{"formula": "zinc blende GaP", "sg": "F-43m", "case": "Zn–Cd complex (Zn_{Ga}–Cd_{Ga}), charge -1, spin 1/2, about Cs symmetry, nucleus: P with 4 Ga at 2.36 to 2.37 Å, 7.55 Å from the atom with the most spin", "xc": "r2SCAN on HSE06 geometries", "remark": "the isotropic part lacks core polarization", "isotropic ³¹P hyperfine coupling a [MHz]": 19.4, "axial ³¹P hyperfine coupling b (A∥ = a + 2b) [MHz]": 11.2}